DFT results

[PBEsol] Mn2Al3In [Fmmm]: energy of mixing from MnAl2 and MnIn2 in the P4/mmm structure = 41.26 meV/atom, Poisson's ratio (Hill average) = 0.220, longitudinal speed of sound in a polycrystal = 6.267 km/s, transverse speed of sound in a polycrystal = 3.754 km/s, elastic Debye temperature = 484.2 K
[r2SCAN] orthorhombic ordered MnAl0.5In1.5 [No. 69] (remark: doubtful: the cell and its end members may not have kept one structure): energy of mixing from MnAl2 and MnIn2 in the P4/mmm structure = 55.43 meV/atom